* trigonal intermetallic Pt2Fe7 (space group P-31m, trigonal): HSEsol calculated VBM–CBM gap 0.0 eV
* SrPt2Cd3 (space group P6/mmm): DFT-HSE06 lowest zone-center optical phonon frequency (negative if imaginary) 58.85 cm⁻¹
* monoclinic intermetallic La2Ag3Zn (space group Cm, monoclinic): DFT-HSE06 calculated VBM–CBM gap 0.0 eV
* orthorhombic intermetallic VCrPt4 (space group Pmmm, orthorhombic), +3% uniaxial strain along [010]: v2-sregTM calculated VBM–CBM gap 0.0 eV
* TiWPtAl3 (space group Amm2), -2% uniaxial strain along [010]: DFT-r2SCAN largest W–ligand distance in the first coordination shell 3.028 Å, mean transverse normal strain 0.787 %
* K6OTe2 (space group Fm-3m): DFT-PBEsol static dielectric constant κ 10
* In4AlSb5 (space group R3m): DFT-r2SCAN calculated VBM–CBM gap 0.3 eV
* YSc4 (space group I4/mmm): DFT-PBEsol lattice constant a 3.296 Å, c-axis lattice parameter 22.98 Å, mass per unit volume 3.573 g/cm3, mean nearest-neighbour distance 3.226 Å
* monoclinic BiIn2SbTe6 (space group Cm, monoclinic), +2.25% shear strain between [100] and [010]: r2SCAN+D3(BJ) mean nearest-neighbour distance 2.957 Å, shortest In–X distance (X in the first shell) 2.918 Å, largest In–ligand distance in the first coordination shell 3.116 Å
* trigonal lithium calcium yttrium fluoride LiCaYF6 (space group P3, trigonal): HISS B_0 85 GPa
* Mg4Te3Se (space group Amm2): DFT-r2SCAN lowest zone-center optical phonon frequency (negative if imaginary) 16.83 cm⁻¹, mean clamped-ion dielectric constant 4.628, static refractive index n(0) averaged over directions 2.151
* RbMgSbCl6 (space group P312): DFT-r2SCAN lowest zone-center optical phonon frequency (negative if imaginary) 27.72 cm⁻¹